{"formula": "wurtzite-phase Al0.67Sc0.33N (0001) layer between two grounded Ir-terminated IrAl (001) contacts", "case": "8 cation planes thick, ordered alloy with zigzag chains of the rarer cation, CsCl-type IrAl strained to fit the film, abrupt single-domain model, polarized from bottom to top, with one N moved from the film's outermost layer into the electrode at the top interface, one per 83 Å², neutral cell, planes counted from the interface that the polarization points away from", "xc": "r2SCAN+rVV10", "remark": "not checked against measurements; the electrode is strained by up to 5.7%", "defect-induced Δ(E_band − E_F) in cation plane 7 [eV]": 0.03, "defect-induced Δ(E_band − E_F) in cation plane 8 [eV]": 0.10}
{"formula": "shorted ZrO2 FeCAP (Pca21 phase, (001) orientation) with RhAl(110) on both sides", "case": "8 cation planes thick, CsCl-type RhAl strained to fit the film, abrupt single-domain model, polarization counted from cubic fluorite, polarized from bottom to top, with one O moved from the film's outermost layer into the electrode at the top interface, one per 80 Å², neutral cell, planes counted from the interface that the polarization points away from", "xc": "r2SCAN+rVV10", "remark": "not checked against measurements; an electrode reconstructed; the defect may be spread over several sites", "defect-induced Δ(E_band − E_F) in cation plane 7 [eV]": -0.10, "defect-induced Δ(E_band − E_F) in cation plane 8 [eV]": -0.01}